Computed values

Q: What does BEEF-vdW give for tetragonal AuIn3As2Te2 (space group P-4m2, No. 115) (applied [110]–[001] shear of +6.75%)?
A: The elastic strain energy is 10.25 meV/atom and the shear stress σ_s is 1.485 GPa.

Q: What does DFT-PBEsol give for tetragonal InAl2P2As (space group I-4m2, No. 119) (-3.6% uniaxial deformation along [110], cell otherwise fixed)?
A: The elastic strain energy is 10.42 meV/atom and the longitudinal stress in uniaxial tension (+) or compression (−) is -4.076 GPa.

Q: What does DFT-r2SCAN give for InAl2N3 (space group Imm2) (+3.6% biaxial strain in the (001) plane, other dimensions held)?
A: The elastic strain energy is 36.05 meV/atom and the ⟨σ_∥⟩ (tension positive) is 12.78 GPa.

Q: What does r²SCAN+rVV10 give for AtCl3 (space group Cmc21) (+3.6% shear strain between [100] and [001])?
A: The elastic strain energy is 0.609 meV/atom and the shear stress σ_s is 0.176 GPa.